Compound & Space group & Method & Shear modulus [GPa] & Young's modulus [GPa] & Poisson ratio & Density [g/cm³] & Hydrostatic bulk modulus [GPa] & Universal anisotropy index \\
\hline
tetragonal Ca$_2$MgF$_6$ & #136 & DFT-r2SCAN & 31.3 & 83.2 & 0.33 & 2.88 & 80.6 & 2.4 \\